Calculated properties

We ran r²SCAN+rVV10 on Fm-3m Ag(100) on P21/c PrCuS2(011) (remark: this method failed a lab check: work of separation) and found that its work of interfacial separation is 1.07 J/m^2.
When ZrSe3 monolayer in contact with TiN(100) is calculated with r²SCAN+rVV10 with HSE06 band edges (remark: the sheet didn't stay whole; this method failed a lab check: a barrier's change between two contacts, against spectra), the electron injection barrier is 0.332 eV and the hole injection barrier is 0.892 eV.
When the KTa0.75Nb0.25O3–KTaO3 heterointerface, pseudomorphic on GdScO3(001) is calculated with a dielectric-dependent hybrid + spin-orbit coupling (remark: this method failed a lab check: barrier for electrons), the conduction band discontinuity ΔEc (positive if higher in the second layer) is 0.259 eV.
We ran r²SCAN+rVV10 with HSE06 band edges on the Mg(OH)2/Mo0.5W0.5S2 vdW heterojunction (remark: this method failed a lab check: barrier for holes) and found that its valence band discontinuity ΔEv (positive if higher in the bottom layer) is -0.367 eV.
We ran r²SCAN+rVV10 with HSE06 band edges on a cubic ScS(100) contact to rock-salt MgO(100) (remark: this method failed a lab check: a barrier's change between two metals on one substrate) and found that its electron injection barrier is 2.19 eV and its hole injection barrier is 4.51 eV.
We ran r²SCAN+rVV10 on the ZrNCl/TiNBr vdW heterojunction and found that its Eb is 11.6 meV/Å^2, its van der Waals gap is 3.38 Å and its interface dipole is -0.0199 eV.
We ran r²SCAN+rVV10 on Pnma CaTiO3(010) on I4mm BaSrTi2O6(110) [perovskite (100)] and found that its work of interfacial separation is 2.79 J/m^2, its shortest distance across the interface is 1.91 Å and its interface dipole is -2.22 eV.
We ran r²SCAN+rVV10 on orthorhombic LaGaO3(100) covered by fcc Al(110) and found that its shortest distance across the interface is 1.76 Å and its interface dipole is 0.0536 eV.
We ran r²SCAN+rVV10 on trigonal CaZn2As2(0001) covered by δ-Ni2Si(101) (remark: this method failed a lab check: work of separation) and found that its work of interfacial separation is 1.74 J/m^2.
When hexagonal HfMn6Sn6 (P6/mmm) is calculated with r²SCAN, the net magnetization is 0.00 Bohr magnetons per atom.
We ran r²SCAN+rVV10 on hexagonal BaAgSb(0001) covered by tetragonal CuAl2(110) (remark: this method failed a lab check: work of separation) and found that its work of interfacial separation is 0.934 J/m^2.
We ran r²SCAN+rVV10 with HSE06 band edges on the orthorhombic Pb3O4(110)/hexagonal MoSe2(0001) interface and found that its valence band discontinuity ΔEv (positive if higher in the film) is -0.169 eV and its conduction band discontinuity ΔEc (positive if higher in the film) is 0.171 eV.